Calculated properties

[a mean-field microkinetic model on rev-vdW-DF2 (worse than guessing on published processes)] thermal ALD of HfSi on Si-terminated HfSi(210) (axes b < c < a) from Hf(N(CH3)2)3Cp, then SiH2Cl2, doses: 10 Pa for 2 s then 100 Pa for 10 s, with 5 s purges (remark: this model missed its lab check; the model has no sink for the precursor's carbon, so any that stays limits growth; no growth of HfSi, with solid SiC favoured; that may be false, as this functional puts deposition too far uphill): net GPC (Hf, 100 °C) = 0.00 atoms/nm², net GPC (Si, 100 °C) = 0.00 atoms/nm², net GPC (Hf, 200 °C) = 0.00 atoms/nm², net GPC (Si, 200 °C) = 0.00 atoms/nm², net GPC (Hf, 300 °C) = 0.00 atoms/nm², net GPC (Si, 300 °C) = 0.00 atoms/nm²